DFT results

With N12, we obtain for PtInGa intermetallic [F-43m, cubic] an energy of mixing from PtIn2 and PtGa2 in the Fm-3m structure of 52.91 meV/atom.